Computed values

Formula; Space group; Functional; Net moment [μB per atom]
CrB-type PtZr; -; PBEsol; 0.0
BaMo2N4; P-62c; r2SCAN; 0.0
C14 Laves phase Au2K; -; r2SCAN; 0.0
Li2CuFeF6; P1; r2SCAN+U; 0.0
tetragonal LiMnP; P4/nmm; r2SCAN+rVV10; 0.0
suredaite (PbS3Sn); -; HSE06+D3; 0.0
Ba3Ge2C6H3; R3m; PBEsol; 0.0
orthorhombic CaCu2; Imma; r2SCAN; 0.0
rhombohedral GaISe; R3m; HSE06+D3; 0.0
rhombohedral Cd3O5Sr2; R3m; r2SCAN; 0.0
tetragonal BaNPd; P4_2/mmc; r2SCAN; 0.0
fluorite-type CuAl2; Fm-3m; r2SCAN+rVV10; 0.0